Computed values

Within HSEsol, a (001) surface slab of DyTiGe (thickness ~8 Å, Lu replacing the outermost Dy atoms) is found to have a work function of 3.14 eV.
a (010)-oriented Ni3AgSn2Sb surface in No. 8 (4.1 Å thick layer) was studied in PBEsol+DMFT, where its largest lasting moment of a d shell in the paramagnet equals 0.142 μB, its largest instantaneous moment of a d shell equals 0.983 μB and its mass enhancement of the quasiparticles equals 1.421.
Within r²SCAN+rVV10, a (110)-oriented MnNiSn surface in No. 216 (4.1 Å thick layer) is found to have a density of states within about 0.2 eV of the Fermi level of 0.705 states/eV per atom and a largest spin moment on one atom of 4.081 μB.
Within MACE-MPA-0+D3(BJ) (machine-learned potential), HgAsP in No. 160 (remark: without LO-TO splitting) is found to have a highest zone-center phonon frequency of 322 cm⁻¹.
Within r2SCAN meta-GGA, Pd substituting for Au in La6Ir2CoAu in R3 (1 in 4) is found to have a density of states within about 0.4 eV of the Fermi level of 0.743 states/eV per atom.
Hf substituting for Ba (site 1 of 2) in BaTiO3 in C2221 (1 in 6) was studied in DFT (PBEsol), where its lattice constant a equals 5.739 Å, its lattice constant b equals 9.745 Å, its lattice constant c equals 13.79 Å and its change in volume per atom equals -1.448 %.
Neutral interstitial oxygen in ZrPd6Zn in No. 123 (supercell size: 32 atoms, reference: pure elements) was studied in SevenNet-l3i5 (machine-learned potential), where its formation energy equals -0.11 eV.
Within BEEF-vdW, NaNpCO5 in Pmn21 is found to have a net magnetic moment of 0.25 μB per atom.
Pb substituting for P (site 1 of 5) in BeP2 in C2/c (1 in 16) was studied in HSE06 hybrid DFT (remark: doubtful: it includes the strain energy of another functional's geometry), where its substitution energy equals 2.91 eV.
a (100)-oriented Al6AsSb5 surface in No. 5 (12.9 Å thick layer) was studied in HSE06 hybrid DFT, where its calculated smallest direct gap equals 1.281 eV.
Ti2SiN in No. 194 was studied in MVS, where its density of states within about 0.4 eV of the Fermi level equals 0.399 states/eV per atom.
Within HSE06 hybrid DFT, substitutional carbon on the oxygen site (site 4 of 4) in monoclinic lanthanum tantalate (on 1 of 16 sublattice sites) is found to have a lattice constant a of 7.780 Å, a lattice constant b of 5.597 Å, a lattice constant c of 7.804 Å, a mean distance from the doped site to its 2 nearest neighbours of 2.160 Å and a change in volume per atom of 1.976 %.
Within vdW-DF-cx, In substituting for Al in ZnAl2Te4 in P-42m (1 in 8) is found to have a calculated widest gap near the Fermi level of 1.278 eV and a calculated gap between filled and empty levels of 1.278 eV.
Within HSE06 hybrid DFT, H8CdCuO4Cl4 in No. 2 is found to have a calculated gap between filled and empty levels of 3.310 eV and a largest spin moment on one atom of 0.712 μB.
SrCo2O3 in No. 65 was studied in HSE06 hybrid DFT, where its net magnetic moment equals 0.33 μB per atom.
Within HSEsol, a neutral Sn vacancy in AuCu4Sn in F-43m (24-atom cell) is found to have a density of states within about 0.4 eV of the Fermi level of 0.286 states/eV per atom.
Within HSE06+D3, a 2D sheet of MgCd2Cl6 in No. 12 (N = 3 layers) is found to have an electron affinity of 3.53 eV.
A (100) surface slab of FeIrB (around 8 Å in thickness, indices relative to the ordered structure's axes, outermost Fe exchanged for Mn) was studied in DFT (PBEsol), where its work function equals 4.77 eV.
Within BEEF-vdW, Pt substituting for Pd in B19 TiPd in Pmma (1 in 16) is found to have a density of states within about 0.4 eV of the Fermi level of 1.295 states/eV per atom.
InAl3P3Sb in No. 6 was studied in HSE06 hybrid DFT, where its volume equals 23.7 Å³ per atom.
Co2Ge3 in No. 15 was studied in MACE-MPA-0 (machine-learned potential), where its volume equals 14.8 Å³ per atom.
Within BEEF-vdW, substitutional bismuth on the zinc site in defect chalcopyrite zinc gallium selenide (on 1 of 5 sublattice sites) is found to have a net spin moment of the cell of 0.925 μB and a largest spin moment on one atom of 0.225 μB.
Within DFT (PBEsol), a neutral Y vacancy in YInSe2 in R-3m (28-atom cell, from the pure elements) is found to have a formation energy of 5.92 eV.
A neutral Y-on-Ga antisite in SrYGa in P4/nmm (24-atom cell, from the pure elements) was studied in HSE06 hybrid DFT (remark: doubtful: it includes the strain energy of another functional's geometry), where its formation energy equals 4.14 eV.